Computed values

Task: estimate the LDA (VWN) result for L10 PdPt.
Answer: density of states within about 0.2 eV of the Fermi level 1.924 states/eV per atom and mean Fermi velocity 3.244 10⁵ m/s